Simulation summary

- (101) surface of α-cristobalite SiO₂ with 4.9 Q³ silanols/nm², band of the N-C stretch of CH2 bonded to C and N (mixed with the N-C stretch of CH3 bonded to N; one mode per cell) at the reacting site before the step O-Hf(NEtMe)(OH)2* + H2O → O-Hf(OH)3* + HNEtMe (earlier: Hf(NEtMe)4 binds at O-H and loses NEtMe as HNEtMe, then H2O replaces the grafted group's NEtMe with OH, releasing HNEtMe (twice)), slab model with a cell area of 1.6 nm²: r2SCAN+rVV10 (remark: not checked against measurements) absolute IR intensity A per cell (E-field perpendicular to the surface) 12 km/mol